Calculated properties

1. aqueous Ga-As scission with H3PO4 as the etching species (Ga(OH)2(H2O)-AsH2 cluster for GaAs), 6 further explicit waters, etchant at 1 mol/L, a path on which the metal first binds the new group: PBE0-D3(BJ)/SMD//B3LYP-D4 (remark: this method missed its lab check; includes the metal's uptake of water; the metal may hold too few waters) ΔG(separated reactants → reactant complex) at 25 °C -28.8 kJ/mol, Gibbs free energy of the first transition state (Ga-O bond formation) relative to the separated reactants at 25 °C 3.6 kJ/mol, free energy of intermediate 1 (bond not yet cleaved, new ligand other than water bound to the metal) at 25 °C with respect to the separated reactants -43.9 kJ/mol, Gibbs free energy of the second transition state (H transfer) relative to the separated reactants at 25 °C 29.6 kJ/mol, relative Gibbs energy ΔG of INT2 (bond uncleaved, incoming non-water group bound to the metal, 25 °C, separated reactants as zero) 4.2 kJ/mol, Gibbs free energy of the product complex relative to the separated reactants at 25 °C -8.5 kJ/mol